La3CoBi (I4/mcm) / r²SCAN+rVV10 / colour parameter L* 72 / a* value -2 / CIELAB b* (+ yellow, − blue) -2 / C* (CIELAB color) 3